Fe2Ir3 in R-3m, (0001) surface, slab: large / r2SCAN meta-GGA / O adsorption energy (r2SCAN): 0.69 eV
Ge2IrY(103) surface in Immm, no. 71, slab: large / r2SCAN meta-GGA / O adsorption energy (r2SCAN): -1.556 eV
Fe5Co3 in Im-3m, (110) surface / r2SCAN meta-GGA / O adsorption energy (r2SCAN): -1.02 eV / N adsorption energy (r2SCAN): -0.79 eV / E_ads(N) − E_ads(O) (r2SCAN): 0.229 eV
BLaPtRh3(0001) surface in P6/mmm, no. 191 / r2SCAN meta-GGA / O adsorption energy (r2SCAN): -0.24 eV / r2SCAN-calculated adsorption energy E_ads for CO: -2.19 eV / atomic oxygen adsorption energy minus CO adsorption energy from the r²SCAN meta-GGA: 1.948 eV
body-centered cubic molybdenum(110) surface / r2SCAN meta-GGA / O adsorption energy (r2SCAN): -1.87 eV / C adsorption energy (r2SCAN): 1.18 eV / E_ads(C) − E_ads(O) (r2SCAN): 3.05 eV
Hf2Ta2C3 in R-3m, (10-17) surface, slab: large / r2SCAN meta-GGA / O adsorption energy (r2SCAN): -3.08 eV
A-site-ordered perovskite Cu3Fe4LaO12(110) surface / r2SCAN meta-GGA / O adsorption energy (r2SCAN): 2.058 eV / r2SCAN-calculated adsorption energy E_ads for OOH: 3.11 eV / atomic oxygen adsorption energy minus OOH adsorption energy from the r²SCAN meta-GGA: -1.05 eV
Au2Pt(0001) surface in P-3m1, no. 164 / r2SCAN meta-GGA / O adsorption energy (r2SCAN): 2.67 eV / r2SCAN-calculated adsorption energy E_ads for CO: -0.43 eV / atomic oxygen adsorption energy minus CO adsorption energy from the r²SCAN meta-GGA: 3.096 eV
AgBiPbTe3(011) surface in Imm2, no. 44 / r2SCAN meta-GGA / O adsorption energy (r2SCAN): 1.718 eV / r2SCAN-calculated adsorption energy E_ads for OOH: 4.05 eV / atomic oxygen adsorption energy minus OOH adsorption energy from the r²SCAN meta-GGA: -2.34 eV
Cu3O5Sr2(111) surface in Cmmm, no. 65 / r2SCAN meta-GGA / O adsorption energy (r2SCAN): 1.50 eV
PtSi2Zr2(20-1) surface in C2/m, no. 12, slab: large / r2SCAN meta-GGA / O adsorption energy (r2SCAN): -2.347 eV
Al3Ca2Ge(0001) surface in R-3m, no. 166 / r2SCAN meta-GGA / O adsorption energy (r2SCAN): -1.95 eV
CaCu5-type Fe5Y(0001) surface in P6/mmm, no. 191, slab: large / r2SCAN meta-GGA / O adsorption energy (r2SCAN): -2.185 eV
CTaV2(001) surface in P4/nmm, no. 129, slab: large / r2SCAN meta-GGA / O adsorption energy (r2SCAN): -2.679 eV
FeNb4Si(211) surface in P4/mcc, no. 124 / r2SCAN meta-GGA / O adsorption energy (r2SCAN): -2.953 eV
Al3Cu7La2 in P2/m, no. 10 / r2SCAN meta-GGA / O adsorption energy (r2SCAN): -2.595 eV
CoThY2(010) surface in Pnma, no. 62, slab: large / r2SCAN meta-GGA / O adsorption energy (r2SCAN): -3.73 eV
AsMn3(010) surface in Cmcm, no. 63 / r2SCAN meta-GGA / O adsorption energy (r2SCAN): 1.13 eV
CdInY2(110) surface in Fm-3m, no. 225, slab: large / r2SCAN meta-GGA / O adsorption energy (r2SCAN): -2.982 eV
Co3Ga2Gd(10-10) surface in P6/mmm, no. 191, slab: large / r2SCAN meta-GGA / O adsorption energy (r2SCAN): -2.42 eV
Al3Mn4(100) surface in C2/m, no. 12 / r2SCAN meta-GGA / O adsorption energy (r2SCAN): -1.75 eV / C adsorption energy (r2SCAN): 2.29 eV / E_ads(C) − E_ads(O) (r2SCAN): 4.05 eV
AlCuPu(121) surface in Imma, no. 74 / r2SCAN meta-GGA / O adsorption energy (r2SCAN): -2.63 eV
Co4GaMn3(001) surface in I4/mmm, no. 139 / r2SCAN meta-GGA / O adsorption energy (r2SCAN): -1.219 eV
Ce2Co15Ga2(11-20) surface in R-3m, no. 166 / r2SCAN meta-GGA / O adsorption energy (r2SCAN): -2.535 eV